Computed values

With r²SCAN, we obtain for an O atom (bonded to 2 In and 1 Zn; 3.19 Å from the defect) at interstitial H (charge -1; as H on metal; nearest metals Zn at 1.6 Å, In at 1.8 Å, In at 3.4 Å, In at 3.4 Å and Zn at 3.4 Å) in InGaZnO4 quenched into the amorphous state at 3 K ps⁻¹ (remark: such values missed their lab check; a learned potential made the glass; usually not the lowest form at this charge; includes a lasting rearrangement of the glass) a ¹⁷O quadrupole coupling constant (C_Q) of 5.13 MHz and an EFG asymmetry parameter η of 0.39.